First-principles data

2×2-reconstructed AlN(0001) surface with N adatoms and H coverage, reaction SiH4(g) + H* → SiH3* + H2(g) (exchange with a surface group; the molecule's H atom bonds to the surface group's H atom, and the rest of the molecule stays on the surface) at a surface N adatom, surface cell area 1.00 nm² by r²SCAN+rVV10 → transition-state interatomic distance of the H–H bond made in the reaction 0.80 Å, TS bond length of the Si–H bond that is cleaved 2.27 Å, TS bond length of the N–H bond that is cleaved 1.88 Å, lower bound on the TS imaginary frequency 362 cm⁻¹